Computed values

Task: estimate the r2SCAN result for Rb4NaPu3O8 (R-3m).
Answer: magnetic moment per atom 0.81 μB per atom

Task: estimate the r2SCAN+rVV10 result for KAuNpS3 (Cmcm).
Answer: magnetic moment per atom 0.00 μB per atom

Task: estimate the r2SCAN+U result for NaCrO(PO4) (C2/c).
Answer: magnetic moment per atom 0.25 μB per atom

Task: estimate the r2SCAN result for Sr2RuSbO6 (P2_1/c).
Answer: magnetic moment per atom 0.00 μB per atom

Task: estimate the r2SCAN result for Ca2Y3Si3O13 (P6_3/m).
Answer: magnetic moment per atom 0.05 μB per atom

Q: What does r2SCAN+U give for RbCa2CeCl8 (P2/m)?
A: The magnetic moment per atom is 0.08 μB per atom.

Q: What does r2SCAN+rVV10 give for K3CeNp2Te6 (C2/m)?
A: The magnetic moment per atom is 0.75 μB per atom.

Q: What does r2SCAN give for Sc15Si9C (P6_3mc)?
A: The magnetic moment per atom is 0.00 μB per atom.

Task: estimate the r2SCAN result for ZrCrPt14 (P4/mmm).
Answer: magnetic moment per atom 0.00 μB per atom

Task: estimate the r2SCAN result for iron thioaluminate (Fd-3m).
Answer: magnetic moment per atom 0.00 μB per atom

Task: estimate the r2SCAN result for Ca2CoC (I-42d).
Answer: magnetic moment per atom 0.00 μB per atom

Q: What does r2SCAN give for Co2Ir (P6/mmm)?
A: The magnetic moment per atom is 1.56 μB per atom.

Q: What does r2SCAN give for Ti2MnFeIr2Ga2 (P-4m2)?
A: The magnetic moment per atom is 0.40 μB per atom.

Q: What does r2SCAN give for Nb3Mn (Fm-3m)?
A: The magnetic moment per atom is 0.00 μB per atom.

Q: What does r2SCAN give for Cs3Ag2ZnF9 (P4/mmm)?
A: The magnetic moment per atom is 0.00 μB per atom.

Q: What does r2SCAN+rVV10 give for CePuBr4 (P2/m)?
A: The magnetic moment per atom is 0.00 μB per atom.

Q: What does r2SCAN give for Co2PdPtGe2 (P4mm)?
A: The magnetic moment per atom is 0.00 μB per atom.

Task: estimate the r2SCAN+rVV10 result for La7As5P (Cmcm).
Answer: magnetic moment per atom 0.07 μB per atom

Task: estimate the r2SCAN result for Ir2FeAl (Fm-3m).
Answer: magnetic moment per atom 1.14 μB per atom

Task: estimate the r2SCAN result for Sc6Fe2Cu (Immm).
Answer: magnetic moment per atom 0.14 μB per atom

Q: What does r2SCAN give for Ca8Sn2Ge (C2/m)?
A: The magnetic moment per atom is 0.25 μB per atom.

Q: What does r2SCAN give for Ag2PdIrF8 (P-1)?
A: The magnetic moment per atom is 0.00 μB per atom.

Q: What does r2SCAN+rVV10 give for Pt(SO4)2 (P21/c)?
A: The magnetic moment per atom is 0.09 μB per atom.

Task: estimate the r2SCAN+rVV10 result for TlAgUTe3 (Cmcm).
Answer: magnetic moment per atom 0.00 μB per atom

Q: What does r2SCAN+U give for Ba2MoO4 (Immm)?
A: The magnetic moment per atom is 0.00 μB per atom.

Task: estimate the r2SCAN result for MoPt6In (P4/mmm).
Answer: magnetic moment per atom 0.14 μB per atom

Q: What does r2SCAN give for EuMn2P2 (P-3m1)?
A: The magnetic moment per atom is 0.00 μB per atom.

Task: estimate the r2SCAN result for CaCu2(P2O7)2 (P-1).
Answer: magnetic moment per atom 0.00 μB per atom

Q: What does r2SCAN+U give for SrLaMnFeO6 (Pmma)?
A: The magnetic moment per atom is 0.00 μB per atom.

Q: What does r2SCAN give for Ti5Fe4Cu (P4/mmm)?
A: The magnetic moment per atom is 0.04 μB per atom.

Task: estimate the r2SCAN+rVV10 result for La8Sn3Sb3 (C2).
Answer: magnetic moment per atom 0.13 μB per atom

Q: What does r2SCAN give for Rb3ZnF6 (I4/m)?
A: The magnetic moment per atom is 0.10 μB per atom.